ωB97M-V/SMD//B3LYP-D4 run on TS3 structure on the aqueous-phase pathway for Si–O scission of SiF₃-OSi(OH)₃ (a molecular model of SiO₂) by the OH⁻ anion, 4 further explicit waters, etchant at 1 mol/L, associative path; at this point: Si-O forms finished: Si-O Wiberg bond order (bond to the leaving group) = 0.62, intrinsic atomic orbital charge on the central Si = 1.99 e, intrinsic atomic orbital charge on the leaving O = -1.04 e, Si-O Wiberg bond order (forming bond) = 0.05
ωB97M-V/SMD//B3LYP-D4 run on intermediate minimum along the reaction coordinate for Si–O scission by H₃PO₄ in the water-solvated SiO₂ model cluster Si(OH)₃-OSi(OH)₃, 6 further explicit waters, etchant at 1 mol/L, associative path; at this point: adduct finished: Si-O Wiberg bond order (bond to the leaving group) = 0.66, intrinsic atomic orbital charge on the central Si = 1.87 e, intrinsic atomic orbital charge on the leaving O = -1.02 e
ωB97M-V/SMD//B3LYP-D4 run on TS2 (Si–O hydrolysis by H2O, SiO₂ model cluster SiF₃-OSi(OH)₃, aqueous phase), 6 further explicit waters, in pure water, associative path; at this point: H transfer finished: Si-O Wiberg bond order (bond to the leaving group) = 0.69, intrinsic atomic orbital charge on the central Si = 2.02 e, intrinsic atomic orbital charge on the leaving O = -1.03 e
ωB97M-V/SMD//B3LYP-D4 run on second transition state for cleavage of the Si–O bond in the SiO₂ cluster model SiF₃-OSi(OH)₃ by HF₂⁻ in water, 6 further explicit waters, etchant at 1 mol/L, associative path; at this point: Si-F forms and H transfer finished: Si-O Wiberg bond order (bond to the leaving group) = 0.64, intrinsic atomic orbital charge on the central Si = 2.03 e, intrinsic atomic orbital charge on the leaving O = -1.03 e, Si-F Wiberg bond order (forming bond) = 0.09
ωB97M-V/SMD//B3LYP-D4 run on first transition state in the aqueous cleavage of the Si-O bond of Si-OH at a corner of the cube Si8O12, whose other corners bear H (a cluster model of SiO2) by water (helped by H3PO4), 3 further explicit waters, etchant at 1 mol/L, associative path; at this point: Si-O forms and 2 H transfers finished: Si-O Wiberg bond order (bond to the leaving group) = 0.55, intrinsic atomic orbital charge on the central Si = 1.90 e, intrinsic atomic orbital charge on the leaving O = -0.70 e, Si-O Wiberg bond order (forming bond) = 0.51
ωB97M-V/SMD//B3LYP-D4 run on first transition state in the aqueous cleavage of the Si-O bond of Si(OH)3-OHf(OH)3 (a cluster model of a silicate of Hf) by H3PO4, 3 further explicit waters, etchant at 1 mol/L, associative path; at this point: Si-O forms and H transfer finished: Si-O Wiberg bond order (bond to the leaving group) = 0.75
ωB97M-V/SMD//B3LYP-D4 run on the second intermediate in the aqueous cleavage of the Si-O bond of Si(OSiH3)F2-OSiH3 (a cluster model of SiO2) by water, 4 further explicit waters, in pure water, associative path; at this point: adduct finished: Si-O Wiberg bond order (bond to the leaving group) = 0.69, intrinsic atomic orbital charge on the central Si = 1.94 e, intrinsic atomic orbital charge on the leaving O = -1.02 e
ωB97M-V/SMD//B3LYP-D4 run on first intermediate in the aqueous cleavage of the Si-O bond of Si(OSiH3)3-OH (a cluster model of SiO2) by HO2⁻ (keeping its O-O bond), 3 further explicit waters, etchant at 1 mol/L, associative path; at this point: adduct finished: Si-O Wiberg bond order (bond to the leaving group) = 0.73, intrinsic atomic orbital charge on the central Si = 1.84 e, intrinsic atomic orbital charge on the leaving O = -0.91 e
ωB97M-V/SMD//B3LYP-D4 run on first intermediate in the aqueous cleavage of the Si-O bond of Si(OH)3-OB(OH)3⁻ (a cluster model of borosilicate glass) by H2F3⁻, 3 further explicit waters, etchant at 1 mol/L, associative path; at this point: adduct (remark: continuum solvation is poor at so high a charge) finished: Si-O Wiberg bond order (bond to the leaving group) = 0.68, intrinsic atomic orbital charge on the central Si = 1.89 e, intrinsic atomic orbital charge on the leaving O = -0.91 e, Si-F Wiberg bond order (new bond) = 0.42